Calculated properties

| Formula | Space group | Theory | Remark | Energy of mixing from LiBr and KBr in the Fm-3m structure [meV/atom] |
|---|---|---|---|---|
| KLiBr2 | P4/mmm | PBE | doubtful: the cell and its end members may not have kept one structure | 129.8 |